Simulation summary

When Pt2Al in P-62m is calculated with r2SCAN meta-GGA, the net moment is 0.00 μB/atom.
We ran DFT (PBE) on Cs2NiPdF6 in Fm-3m and found that its net moment is 0.00 μB/atom.
We ran r2SCAN meta-GGA on LaHo3S6 in P21/m (remark: 4f moments left out) and found that its net moment is 0.00 μB/atom.
We ran r2SCAN+U on Li3Fe5O8 in P1 and found that its net moment is 0.19 μB/atom.
We ran r2SCAN meta-GGA on MnTiN2 in P4/mmm and found that its net moment is 0.00 μB/atom.
When CuReO4 in C2/c is calculated with r2SCAN+rVV10, the net moment is 0.00 μB/atom.
We ran DFT (PBE) on cristobalite-type BAsO4 in I-4 and found that its net moment is 0.00 μB/atom.
We ran r2SCAN+U+rVV10 on Mn3TeI4 in R3m (remark: the magnetic order is undecided) and found that its net moment is 0.62 μB/atom.
We ran r2SCAN+rVV10 on NaNb3Se6 in P6322 and found that its net moment is 0.00 μB/atom.
When Lu2CS in R-3m is calculated with r2SCAN meta-GGA, the net moment is 0.00 μB/atom.
When RbLuO2 in P63/mmc is calculated with r2SCANh, the net moment is 0.00 μB/atom.
When Pd6Sn2B in Fm-3m is calculated with r2SCAN meta-GGA, the net moment is 0.00 μB/atom.
When Na2(OH)2·3H2O in Cmm2 is calculated with r2SCAN+rVV10, the net moment is 0.00 μB/atom.
When ThZnAs2 in P3m1 is calculated with r2SCAN meta-GGA, the net moment is 0.00 μB/atom.
We ran r2SCAN+U on Mn2FeO6 in P1 (remark: the magnetic order is undecided) and found that its net moment is 0.44 μB/atom.
When Nb7Ir6B7 in P-6 is calculated with DFT (PBE), the net moment is 0.00 μB/atom.
We ran rev-vdW-DF2 on SnP2Se3S3 in R3 and found that its net moment is 0.00 μB/atom.
We ran r2SCAN+rVV10 on Rb2InBr5 in Cmcm and found that its net moment is 0.00 μB/atom.
When CoZnGe in P4/nmm is calculated with r2SCAN meta-GGA, the net moment is 0.00 μB/atom.
When S2O3Cl4 in P1 is calculated with rev-vdW-DF2, the net moment is 0.00 μB/atom.
When Gd7P3Se6 in P-31m is calculated with DFT (PBE), the net moment is 0.00 μB/atom.
We ran r2SCAN meta-GGA on Na3OI in P63/mmc and found that its net moment is 0.00 μB/atom.
We ran r2SCAN+U on Fe2SiO4 spinel and found that its net moment is 0.00 μB/atom.
When ScZrIn2 in P4/mmm is calculated with r2SCAN meta-GGA (remark: the magnetic order is undecided), the net moment is 0.14 μB/atom.
When beta-ScO(OH) is calculated with HSE06 hybrid DFT, the net moment is 0.00 μB/atom.
We ran r2SCAN meta-GGA on TlBa2TaO6 in Fm-3m and found that its net moment is 0.00 μB/atom.
When NaCr2F6 in P-31c is calculated with DFT (PBE), the net moment is 0.78 μB/atom.
We ran DFT (PBE) on LaF2 in Fm-3m and found that its net moment is 0.00 μB/atom.
We ran DFT (PBE) on Hf2Ru3RhSi2 in Pn-3m and found that its net moment is 0.00 μB/atom.
When NaLiCrO4 in Cmcm is calculated with DFT (PBE), the net moment is 0.00 μB/atom.
When Mn4Rh4C in P4/mmm is calculated with DFT (PBE), the net moment is 0.00 μB/atom.
When WMoCl6 in C2/c is calculated with r2SCAN+rVV10, the net moment is 0.00 μB/atom.